- clean GaN (10-10) facet, reaction Zn (adatom) + Ga (top layer) → Zn (top layer) + Ga (adatom) (incorporation of an adatom), 1.32 nm² cell: r2SCAN+rVV10 mean length of the Zn atom's bonds to the host (as an adatom) 2.60 Å, mean length of the Zn atom's bonds to the host (in the top layer) 1.94 Å